PBEsol gives orthorhombic Nb2PtAl3 (Cmmm) (+2% biaxial strain in the (001) plane, other dimensions held) a lowest optical phonon frequency at Γ (imaginary shown as negative) of 54.26 cm⁻¹.
rVV10 predicts that tetragonal SnGeO2 (P4mm) (-4.5% biaxial strain in the (001) plane) (remark: doubtful) has a lowest optical phonon frequency at Γ (imaginary shown as negative) of 118.5 cm⁻¹.
MACE-MPA-0 (machine-learned potential) predicts that tetragonal Nb2CuGe (P4/mmm) has a lowest optical phonon frequency at Γ (imaginary shown as negative) of 89.92 cm⁻¹.
PBEsol gives triclinic SrAuF5 (P-1) a lowest optical phonon frequency at Γ (imaginary shown as negative) of 37.26 cm⁻¹, a mean electronic dielectric constant ε∞ of 2.406 and a direction-averaged n(0) of 1.551.
vdW-DF2 predicts that trigonal zinc hexafluorostannate (ZnSnF6) (P312) has a lowest optical phonon frequency at Γ (imaginary shown as negative) of 112.0 cm⁻¹.
r²SCAN predicts that cubic CaYIr4 (F-43m) (+3% biaxial strain in the (001) plane, other dimensions held) has a lowest optical phonon frequency at Γ (imaginary shown as negative) of 32.40 cm⁻¹.
HSE06 gives rhombohedral LuGaF6 (R-3) a lowest optical phonon frequency at Γ (imaginary shown as negative) of 39.83 cm⁻¹.
rVV10 predicts that hexagonal SnMoS2Se2 (P-6m2) has a lowest optical phonon frequency at Γ (imaginary shown as negative) of -40.62 cm⁻¹.
LDA gives rhombohedral barium hexafluoroplatinate(IV) (BaPtF6) (R-3m) a lowest optical phonon frequency at Γ (imaginary shown as negative) of -87.51 cm⁻¹.
HSE06 predicts that tetragonal Ta5V (P4/mmm) (-3% uniaxial strain along [110]) has a lowest optical phonon frequency at Γ (imaginary shown as negative) of 41.85 cm⁻¹.
optB88-vdW predicts that sudovikovite (platinum diselenide) (+0.75% shear strain between [11-20] and [0001]) has a lowest optical phonon frequency at Γ (imaginary shown as negative) of 161.4 cm⁻¹.
r²SCAN predicts that chalcopyrite cadmium germanium arsenide (+3.6% shear strain between [001] and [110]) has a lowest optical phonon frequency at Γ (imaginary shown as negative) of 46.39 cm⁻¹.
r²SCAN gives orthorhombic lanthana (La2O3) (Pnma) a lowest optical phonon frequency at Γ (imaginary shown as negative) of 39.54 cm⁻¹, a mean electronic dielectric constant ε∞ of 4.702 and a direction-averaged n(0) of 2.168. As measured, La2O3 (P-3m1) has an electronic permittivity of 4 (refractive index squared). As measured, La2O3 (phase not stated) has a refractive index of 1.88 (at 525 nm, approximate, for 500-550 nm).
PBEsol gives trigonal BaInSb (P3m1) a lowest optical phonon frequency at Γ (imaginary shown as negative) of 91.09 cm⁻¹.
r²SCAN predicts that rhombohedral Ti2Nb2Ru (R-3m) has a lowest optical phonon frequency at Γ (imaginary shown as negative) of 159.9 cm⁻¹.
SevenNet-0 (machine-learned potential) gives δ-WN (P-6m2) (+2% biaxial strain in the (10-10) plane, other dimensions held) a lowest optical phonon frequency at Γ (imaginary shown as negative) of 206.8 cm⁻¹.